- non-crystalline In-Zn oxide of metal composition In:Zn = 1:5, Zn atom (bonded to 4 O; 2.94 Å from the defect) at interstitial H (charge -1; as H on metal; nearest metals Zn at 1.6 Å, Zn at 1.9 Å, Zn at 2.4 Å, Zn at 2.4 Å and Zn at 2.9 Å): HSE06 on r2SCAN geometries (remark: such values missed their lab check; a learned potential made the glass; usually not the lowest form at this charge; the sign means little, as η is near 1) ⁶⁷Zn C_Q -36.1 MHz
- amorphous indium gallium zinc oxide with an atomic ratio of In:Ga:Zn = 3:1:1, Zn atom (bonded to 4 O at 1.95 to 2.02 Å), melt-quench model no. 1, without defects: LAK on r2SCAN geometries (remark: such values missed their lab check; a learned potential made the glass) ⁶⁷Zn C_Q -14.9 MHz
- non-crystalline Ga-Zn oxide of metal composition Ga:Zn = 1:1, Zn atom (bonded to 4 O; 3.28 Å from the defect) at interstitial H (charge -1; as a hydroxyl; nearest metals Zn at 2.3 Å, Ga at 2.3 Å, Ga at 2.5 Å, Ga at 3.2 Å and Zn at 3.3 Å): r2SCAN meta-GGA (remark: such values missed their lab check; a learned potential made the glass; it may ionize in a larger cell; metals trap two of the electrons, and in HSE06 such forms are almost never as stable as charge +1; includes a lasting rearrangement of the glass) ⁶⁷Zn C_Q -4.0 MHz, quadrupole asymmetry parameter η 0.87
- amorphous indium gallium zinc oxide with an atomic ratio of In:Ga:Zn = 3:1:2, Zn atom (bonded to 4 O; 2.47 Å from the defect) at interstitial H (charge +1; as a hydroxyl; nearest metals Zn at 2.3 Å, Zn at 2.5 Å, Zn at 2.5 Å, In at 2.6 Å and In at 2.7 Å): LAK on r2SCAN geometries (remark: such values missed their lab check; a learned potential made the glass) ⁶⁷Zn C_Q 25.1 MHz
- amorphous indium gallium zinc oxide with an atomic ratio of In:Ga:Zn = 1:1:4, Zn atom (bonded to 4 O; 3.95 Å from the defect) at interstitial H (charge -1; as H on metal; nearest metals Zn at 1.7 Å, In at 1.9 Å, Zn at 2.5 Å, In at 2.9 Å and Zn at 3.2 Å): HSE06 on r2SCAN geometries (remark: such values missed their lab check; a learned potential made the glass; usually not the lowest form at this charge) ⁶⁷Zn C_Q 23.0 MHz
- amorphous In-Zn oxide (In:Zn = 1:1), Zn atom (bonded to 4 O at 1.90 to 2.03 Å), defect-free, quenched sample 1: r2SCAN with semicore states (remark: such values missed their lab check; a learned potential made the glass) ⁶⁷Zn C_Q -21.5 MHz
- a-InGaZnO4 (low density, 4.75 g/cc), Zn atom (bonded to 4 O; 3.91 Å from the defect) at an O vacancy holding one H (charge -1; as H on metal; the missing O was bonded to 1 In, 1 Ga and 1 Zn; nearest metals Zn at 1.6 Å, Ga at 2.0 Å, In at 2.5 Å, Ga at 3.2 Å and Zn at 3.7 Å): r2SCAN meta-GGA (remark: such values missed their lab check; a learned potential made the glass; metals trap two of the electrons, and in HSE06 such forms are almost never as stable as charge +1) ⁶⁷Zn C_Q 21.0 MHz, quadrupole asymmetry parameter η 0.35
- amorphous indium gallium zinc oxide with an atomic ratio of In:Ga:Zn = 2:1:1, Zn atom (bonded to 4 O at 1.94 to 2.05 Å), melt-quench model no. 4, without defects: HSE06 on r2SCAN geometries (remark: such values missed their lab check; a learned potential made the glass) ⁶⁷Zn C_Q 25.1 MHz
- amorphous In-Zn oxide (In:Zn = 1:3), Zn atom (bonded to 4 O at 1.90 to 2.10 Å), defect-free, quenched sample 2: r2SCAN meta-GGA (remark: such values missed their lab check; a learned potential made the glass) ⁶⁷Zn C_Q -27.3 MHz, quadrupole asymmetry parameter η 0.35
- amorphous In-Zn oxide (In:Zn = 2:1), Zn atom (bonded to 5 O at 1.94 to 2.14 Å), defect-free, quenched sample 1: r2SCAN meta-GGA (remark: such values missed their lab check; a learned potential made the glass; the sign means little, as η is near 1) ⁶⁷Zn C_Q -10.7 MHz, quadrupole asymmetry parameter η 0.96
- amorphous In-Zn oxide (In:Zn = 1:2), Zn atom (bonded to 4 O; 3.80 Å from the defect) at an O vacancy (charge +2; the missing O was bonded to 2 In and 2 Zn; nearest metals In at 2.2 Å, Zn at 2.3 Å, Zn at 2.4 Å, In at 2.6 Å and Zn at 3.4 Å): LAK on r2SCAN geometries (remark: such values missed their lab check; a learned potential made the glass; includes a lasting rearrangement of the glass) ⁶⁷Zn C_Q -17.9 MHz
- amorphous indium gallium zinc oxide with an atomic ratio of In:Ga:Zn = 2:2:1, Zn atom (bonded to 5 O at 1.94 to 2.18 Å), melt-quench model no. 2, without defects: HSE06 on r2SCAN geometries (remark: such values missed their lab check; a learned potential made the glass) ⁶⁷Zn C_Q 13.1 MHz
- amorphous In-Ga-Zn oxide (In:Ga:Zn = 4:1:1), Zn atom (bonded to 4 O at 1.91 to 2.13 Å), defect-free, quenched sample 4: r2SCAN meta-GGA (remark: such values missed their lab check; a learned potential made the glass) ⁶⁷Zn C_Q -26.9 MHz, quadrupole asymmetry parameter η 0.57
- amorphous indium gallium zinc oxide with an atomic ratio of In:Ga:Zn = 1:3:2, Zn atom (bonded to 4 O; 2.70 Å from the defect) at interstitial H (charge -1; as a hydroxyl; nearest metals Ga at 2.4 Å, Ga at 2.5 Å, Zn at 2.6 Å, Zn at 2.7 Å and In at 2.8 Å): r2SCAN meta-GGA (remark: such values missed their lab check; a learned potential made the glass; metals trap two of the electrons, and in HSE06 such forms are almost never as stable as charge +1) ⁶⁷Zn C_Q -29.3 MHz, quadrupole asymmetry parameter η 0.73
- amorphous Ga-Zn oxide (Ga:Zn = 1:5), Zn atom (bonded to 4 O at 1.94 to 2.01 Å), defect-free, quenched sample 1: LAK on r2SCAN geometries (remark: such values missed their lab check; a learned potential made the glass) ⁶⁷Zn C_Q 21.6 MHz
- non-crystalline Ga-Zn oxide of metal composition Ga:Zn = 1:2, Zn atom (neighbours O at 1.91, 1.93 and 2.03 Å; H at 1.60 Å; nearest metal Zn at 2.61 Å; 1.6 Å from the defect) at interstitial H (charge -1; as H on metal; nearest metals Zn at 1.6 Å, Zn at 1.6 Å, Zn at 2.6 Å, Zn at 2.8 Å and Zn at 3.5 Å): HSE06 on r2SCAN geometries (remark: such values missed their lab check; a learned potential made the glass; usually not the lowest form at this charge; includes a lasting rearrangement of the glass) ⁶⁷Zn C_Q 26.3 MHz, quadrupole asymmetry parameter η 0.33
- amorphous indium gallium zinc oxide with an atomic ratio of In:Ga:Zn = 4:2:3, Zn atom (bonded to 4 O at 1.89 to 2.05 Å), melt-quench model no. 3, without defects: HSE06 on r2SCAN geometries (remark: such values missed their lab check; a learned potential made the glass) ⁶⁷Zn C_Q -20.0 MHz
- amorphous indium gallium zinc oxide with an atomic ratio of In:Ga:Zn = 2:3:1, Zn atom (bonded to 5 O; to 4 O without the defect; 3.55 Å from the defect) at interstitial H (charge +1; as a hydroxyl; nearest metals Ga at 2.4 Å, In at 2.6 Å, In at 2.9 Å, Zn at 3.0 Å and Ga at 3.1 Å): r2SCAN meta-GGA (remark: such values missed their lab check; a learned potential made the glass; includes a lasting rearrangement of the glass) ⁶⁷Zn C_Q 17.4 MHz, quadrupole asymmetry parameter η 0.77
- amorphous In-Ga-Zn oxide (In:Ga:Zn = 1:1:2), Zn atom (bonded to 4 O; 3.86 Å from the defect) at an O vacancy holding two H (charge 0; as two H on metals; the missing O was bonded to 2 In and 2 Zn; nearest metals Zn at 2.1 Å, Zn at 2.2 Å, In at 2.2 Å, In at 2.5 Å and Zn at 3.5 Å): r2SCAN meta-GGA (remark: such values missed their lab check; a learned potential made the glass) ⁶⁷Zn C_Q 11.3 MHz, quadrupole asymmetry parameter η 0.57
- amorphous indium gallium zinc oxide with an atomic ratio of In:Ga:Zn = 1:3:6, Zn atom (bonded to 4 O at 1.91 to 2.11 Å), melt-quench model no. 4, without defects: HSE06 on r2SCAN geometries (remark: such values missed their lab check; a learned potential made the glass) ⁶⁷Zn C_Q 36.1 MHz
- amorphous indium gallium zinc oxide with an atomic ratio of In:Ga:Zn = 2:1:3, Zn atom (bonded to 5 O; 3.57 Å from the defect) at an O vacancy holding one H (charge -1; as H on metal; the missing O was bonded to 2 In and 2 Zn; nearest metals Zn at 1.9 Å, In at 1.9 Å, Zn at 2.3 Å, In at 2.6 Å and Zn at 3.7 Å): r2SCAN meta-GGA (remark: such values missed their lab check; a learned potential made the glass; it may ionize in a larger cell; metals trap two of the electrons, and in HSE06 such forms are almost never as stable as charge +1) ⁶⁷Zn C_Q 15.0 MHz, quadrupole asymmetry parameter η 0.61
- amorphous In-Ga-Zn oxide (In:Ga:Zn = 2:1:2), Zn atom (bonded to 4 O; 3.24 Å from the defect) at interstitial H (charge -1; as a hydroxyl; nearest metals Zn at 2.6 Å, In at 2.7 Å, In at 2.7 Å, Zn at 2.9 Å and In at 2.9 Å): HSE06 on r2SCAN geometries (remark: such values missed their lab check; a learned potential made the glass; it may ionize in a larger cell; metals trap two of the electrons, and in HSE06 such forms are almost never as stable as charge +1) ⁶⁷Zn C_Q 19.1 MHz
- amorphous In-Ga-Zn oxide (In:Ga:Zn = 5:1:6), Zn atom (bonded to 5 O; 3.16 Å from the defect) at interstitial H (charge -1; as H on metal; nearest metals Zn at 1.7 Å, In at 2.0 Å, In at 2.8 Å, In at 3.0 Å and Zn at 3.1 Å): HSE06 on r2SCAN geometries (remark: such values missed their lab check; a learned potential made the glass; usually not the lowest form at this charge) ⁶⁷Zn C_Q -15.7 MHz